Computed values

At the scalar-relativistic CCSD(T) level, the helium–osmium neutral-atom pair in isolation (head-on approach along the lowest potential curve found, at the stated c.m. energy) (remark: not checked against measurements; lacks spin-orbit coupling, which matters here) shows a r_min at 1 eV of 1.891 Å, a r_min at 3 eV of 1.376 Å, a r_min at 10 eV of 1.113 Å, a r_min at 30 eV of 0.896 Å and a r_min at 100 eV of 0.662 Å.